Simulation summary

When hexagonal BaAuAs (P6_3/mmc) is calculated with HSEsol, the magnetization M is 0.00 μB per atom. We ran r2SCAN on Mn5FeGe2 (P-4m2) and found that its maximum local moment m_max is 3.57 Bohr magnetons, its volume magnetization μ0M is 0.39 T, its magnitude of the spin polarisation P at the Fermi energy is 21 % and its energy gain of the FM state over the most stable alternative spin configuration is -100 meV per magnetic atom.